1. AlSb (F-43m): LDA lattice constant a 6.099 Å, density 4.355 g/cm³, mean distance to the nearest neighbour 2.641 Å, mean distance from Al to its 4 nearest neighbours 2.641 Å; vs experiment: a = 6.136 Å (sphalerite, 298 K), density 4218 kg/m³ (298 K)
2. MoSe2, sheet, under -1% of biaxial strain in its plane: PBE lattice constant a 3.284 Å, height between the outermost atoms 3.362 Å
3. ordered Sn₀.₁₂₅Si₀.₈₇₅C (P3m1), In-on-Si substitution (site 5 of 7), 14.3% In substitution: r2SCAN lattice constant a 3.174 Å, lattice constant c 21.41 Å, mean distance from the doped site to its 4 nearest neighbours 2.180 Å, change in volume per atom 6.063 %
4. Sn2GeSi (P3m1), As substituting for Sn (site 3 of 4), 1 in 16: PBEsol lattice constant a 4.247 Å, lattice constant c 14.04 Å, mean distance from the doped site to its 4 nearest neighbours 2.617 Å, change in volume per atom -0.923 %
5. ScNi₂ (Fd-3m), Al-on-Ni substitution, substituted fraction x = 1/16: PBEsol lattice constant a 6.853 Å, mean distance from the doped site to its 6 nearest neighbours 2.411 Å, change in volume per atom 1.684 %
6. Th₃Al₂ (P4/mbm), Sr-on-Th substitution (14-fold site), substituted fraction x = 1/18: r2SCAN (remark: doubtful: the cell's symmetry or starting geometry may have kept it from a lower structure) lattice constant a 8.584 Å, lattice constant c 3.791 Å, mean distance from the doped site to its 14 nearest neighbours 3.703 Å, change in volume per atom 1.336 %
7. C15 ZrCo2 (Fd-3m), W substituting for Co, 1 in 16: r2SCAN lattice constant a 6.901 Å, mean distance from the doped site to its 6 nearest neighbours 2.437 Å, change in volume per atom 2.756 %
8. ordered In₀.₅Al₀.₅N (Pna2₁): r2SCAN lattice constant a 5.715 Å, lattice constant b 6.647 Å, lattice constant c 5.362 Å, density 5.538 g/cm³, mean distance to the nearest neighbour 1.954 Å, shortest distance between two atoms 1.881 Å
9. HfCoNiSi₂ (C2/m): PBEsol lattice constant a 10.30 Å, lattice constant b 3.690 Å, lattice constant c 7.387 Å
10. CoAl2 (P2/m): PBE lattice constant a 4.422 Å, lattice constant b 2.813 Å, lattice constant c 6.400 Å, density 4.750 g/cm³, mean distance to the nearest neighbour 2.484 Å, β of the conventional cell 97.54 °
11. RbCu₄S₃ (P4/mmm), K-on-Rb substitution, substituted fraction x = 1/4: PBE lattice constant a 3.929 Å, lattice constant c 9.512 Å, mean distance from the doped site to its 20 nearest neighbours 3.692 Å, change in volume per atom -0.864 %
12. zirconium sulfocarbide MAX phase, N-on-S substitution, 25% N substitution: r2SCAN lattice constant a 3.376 Å, lattice constant c 12.00 Å, mean distance from the doped site to its 6 nearest neighbours 2.442 Å, change in volume per atom -4.582 %
13. zinc-blende gallium monoarsenide (F-43m): PBEsol lattice constant a 5.690 Å, density 5.216 g/cm³, mean distance to the nearest neighbour 2.464 Å, shortest distance between two atoms 2.464 Å; vs experiment: a = 5.65 Å (300 K), density 5.32 g/cm³ (cubic, 298 K)
14. MoRuN2 (P63/mmc), Sn substituting for Mo, 12.5% Sn: PBE lattice constant a 2.904 Å, lattice constant c 11.34 Å, mean distance from the doped site to its 6 nearest neighbours 2.384 Å, change in volume per atom 3.476 %
15. α-cristobalite SiO2 (P41212), Ge substituting for Si, 1 in 8: PBEsol lattice constant a 5.037 Å, lattice constant c 7.019 Å, mean distance from the doped site to its 4 nearest neighbours 1.737 Å, change in volume per atom -0.622 %
16. Ru₂Ir₅Co₅ (P3m1): PBEsol lattice constant a 2.657 Å, lattice constant c 24.72 Å